Calculated properties

the gas-phase abstraction Ni(acac)2 + NH2 → Ni(CH3C(O)CHC(CH2)O)(acac) + NH3, acac: acetylacetonate
functional: transition-state theory with Eckart tunneling on PBE0-D3(BJ)//ωB97X-D3(BJ)
remark: not checked against measurements; a ground state's spin is unsure
decadic logarithm of the reaction rate constant in cm³ per molecule per second at 100 °C in the high-pressure limit: -15.1
decadic logarithm of the reaction rate constant in cm³ per molecule per second at 200 °C in the high-pressure limit: -14.9
decadic logarithm of the reaction rate constant in cm³ per molecule per second at 300 °C in the high-pressure limit: -14.7
decadic logarithm of the reaction rate constant in cm³ per molecule per second at 400 °C in the high-pressure limit: -14.6

the gas-phase protolysis Mo((CH3)3CN)2Cl2 + CH3OH → Mo((CH3)3CN)2(CH3O)Cl + HCl
functional: transition-state theory with Eckart tunneling on PBE0-D3(BJ)//ωB97X-D3(BJ)
remark: the same calculation in ωB97M-V missed its lab check on rates
decadic logarithm of the reaction rate constant in cm³ per molecule per second at 100 °C in the high-pressure limit: -18.8
decadic logarithm of the reaction rate constant in cm³ per molecule per second at 200 °C in the high-pressure limit: -17.9
decadic logarithm of the reaction rate constant in cm³ per molecule per second at 300 °C in the high-pressure limit: -17.3
decadic logarithm of the reaction rate constant in cm³ per molecule per second at 400 °C in the high-pressure limit: -16.9

the gas-phase abstraction SiH3N(CH3)2 + CF3 → SiH2N(CH3)2 + CHF3
functional: transition-state theory with Eckart tunneling on r2SCAN-D4//ωB97X-D3(BJ)
decadic logarithm of the reaction rate constant in cm³ per molecule per second at 100 °C in the high-pressure limit: -13.8
decadic logarithm of the reaction rate constant in cm³ per molecule per second at 200 °C in the high-pressure limit: -13.8
decadic logarithm of the reaction rate constant in cm³ per molecule per second at 300 °C in the high-pressure limit: -13.8
decadic logarithm of the reaction rate constant in cm³ per molecule per second at 400 °C in the high-pressure limit: -13.8

the gas-phase protolysis GaHF2 + H2 → GaH2F + HF
functional: transition-state theory with Eckart tunneling on ωB97M-V//ωB97X-D3(BJ)
remark: this method missed its lab check on rates
decadic logarithm of the reaction rate constant in cm³ per molecule per second at 100 °C in the high-pressure limit: -26.1
decadic logarithm of the reaction rate constant in cm³ per molecule per second at 200 °C in the high-pressure limit: -23.1
decadic logarithm of the reaction rate constant in cm³ per molecule per second at 300 °C in the high-pressure limit: -21.1
decadic logarithm of the reaction rate constant in cm³ per molecule per second at 400 °C in the high-pressure limit: -19.7

homogeneous gas reaction in which ScBr3 and SiH2I2 swap ligands to yield ScBr2I and SiH2BrI
functional: transition-state theory with Eckart tunneling on ωB97M-V//ωB97X-D3(BJ)
remark: not checked against measurements
decadic logarithm of the reaction rate constant in cm³ per molecule per second at 100 °C in the high-pressure limit: -17.9
decadic logarithm of the reaction rate constant in cm³ per molecule per second at 200 °C in the high-pressure limit: -17.4
decadic logarithm of the reaction rate constant in cm³ per molecule per second at 300 °C in the high-pressure limit: -17.0
decadic logarithm of the reaction rate constant in cm³ per molecule per second at 400 °C in the high-pressure limit: -16.7

gas-phase ligand exchange SiH2(CH3)[N(CH3)2] + SiH4 ⟶ SiH3N(CH3)2 + SiH3CH3
functional: transition-state theory with Eckart tunneling on CCSD(T)//ωB97X-D3(BJ)
remark: not checked against measurements
decadic logarithm of the reaction rate constant in cm³ per molecule per second at 100 °C in the high-pressure limit: -52.2
decadic logarithm of the reaction rate constant in cm³ per molecule per second at 200 °C in the high-pressure limit: -44.1
decadic logarithm of the reaction rate constant in cm³ per molecule per second at 300 °C in the high-pressure limit: -38.9
decadic logarithm of the reaction rate constant in cm³ per molecule per second at 400 °C in the high-pressure limit: -35.2

gas-phase CH4 activation by RuCl2(CO)2 through oxidative addition to yield RuH(CH3)Cl2(CO)2
functional: transition-state theory with Eckart tunneling on PW6B95-D3(BJ)//ωB97X-D3(BJ)
remark: the same calculation in ωB97M-V missed its lab check on rates; a lower saddle may exist; may be far slower at low pressure
decadic logarithm of the reaction rate constant in cm³ per molecule per second at 100 °C in the high-pressure limit: -32.8
decadic logarithm of the reaction rate constant in cm³ per molecule per second at 200 °C in the high-pressure limit: -28.6
decadic logarithm of the reaction rate constant in cm³ per molecule per second at 300 °C in the high-pressure limit: -25.8
decadic logarithm of the reaction rate constant in cm³ per molecule per second at 400 °C in the high-pressure limit: -23.8

gas-phase silylation Rh(Me-amd)(CO)2 + Si2H6 → Rh(SiH3)(CO)2 + SiH3N(C(CH3)(NCH3))(CH3), Me-amd: N,N'-dimethylacetamidinate
functional: transition-state theory with Eckart tunneling on PW6B95-D3(BJ)//ωB97X-D3(BJ)
remark: not checked against measurements; another path may be far faster
decadic logarithm of the reaction rate constant in cm³ per molecule per second at 100 °C in the high-pressure limit: -21.0
decadic logarithm of the reaction rate constant in cm³ per molecule per second at 200 °C in the high-pressure limit: -19.7
decadic logarithm of the reaction rate constant in cm³ per molecule per second at 300 °C in the high-pressure limit: -18.9
decadic logarithm of the reaction rate constant in cm³ per molecule per second at 400 °C in the high-pressure limit: -18.3

the gas-phase protolysis NiCl2 + HI → NiClI + HCl
functional: transition-state theory with Eckart tunneling on PBE0-D3(BJ)//ωB97X-D3(BJ)
remark: the same calculation in ωB97M-V missed its lab check on rates; overstated, as the saddle lies below the reactants
decadic logarithm of the reaction rate constant in cm³ per molecule per second at 100 °C in the high-pressure limit: -9.6
decadic logarithm of the reaction rate constant in cm³ per molecule per second at 200 °C in the high-pressure limit: -9.5
decadic logarithm of the reaction rate constant in cm³ per molecule per second at 300 °C in the high-pressure limit: -9.5
decadic logarithm of the reaction rate constant in cm³ per molecule per second at 400 °C in the high-pressure limit: -9.5

gas-phase reaction SiCl2(NH2)2 + NH3 → SiCl(NH2)3 + HCl
functional: transition-state theory with Eckart tunneling on ωB97M-V//ωB97X-D3(BJ)
remark: this method missed its lab check on rates
decadic logarithm of the reaction rate constant in cm³ per molecule per second at 100 °C in the high-pressure limit: -15.5
decadic logarithm of the reaction rate constant in cm³ per molecule per second at 200 °C in the high-pressure limit: -15.1
decadic logarithm of the reaction rate constant in cm³ per molecule per second at 300 °C in the high-pressure limit: -14.9
decadic logarithm of the reaction rate constant in cm³ per molecule per second at 400 °C in the high-pressure limit: -14.7

gas-phase silyl group transfer between ScCl3 and Si2Cl6 producing Sc(SiCl3)Cl2 and SiCl4
functional: transition-state theory with Eckart tunneling on PBE0-D3(BJ)//ωB97X-D3(BJ)
remark: not checked against measurements
decadic logarithm of the reaction rate constant in cm³ per molecule per second at 100 °C in the high-pressure limit: -24.8
decadic logarithm of the reaction rate constant in cm³ per molecule per second at 200 °C in the high-pressure limit: -22.8
decadic logarithm of the reaction rate constant in cm³ per molecule per second at 300 °C in the high-pressure limit: -21.5
decadic logarithm of the reaction rate constant in cm³ per molecule per second at 400 °C in the high-pressure limit: -20.6

the gas-phase ligand exchange Sc(Me-amd)Cp2 + SiH3N(CH3)2 → Sc(N(CH3)2)Cp2 + SiH3N(C(CH3)(NCH3))(CH3), Me-amd: N,N'-dimethylacetamidinate
functional: transition-state theory with Eckart tunneling on PW6B95-D3(BJ)//ωB97X-D3(BJ)
remark: not checked against measurements
decadic logarithm of the reaction rate constant in cm³ per molecule per second at 100 °C in the high-pressure limit: -26.2
decadic logarithm of the reaction rate constant in cm³ per molecule per second at 200 °C in the high-pressure limit: -24.2
decadic logarithm of the reaction rate constant in cm³ per molecule per second at 300 °C in the high-pressure limit: -23.0
decadic logarithm of the reaction rate constant in cm³ per molecule per second at 400 °C in the high-pressure limit: -22.1